r²SCAN run on amorphous InGaZnO4, O atom (bonded to 1 In, 1 Ga and 1 Zn; 3.43 Å from the defect) at an O vacancy (charge 0; the missing O was bonded to 2 In and 1 Ga; nearest metals In at 1.9 Å, In at 1.9 Å, Ga at 3.0 Å, In at 3.1 Å and Ga at 3.5 Å) (remark: such values missed their lab check; a learned potential made the glass) finished: quadrupole coupling C_Q of ¹⁷O = -4.88 MHz, field-gradient asymmetry η = 0.79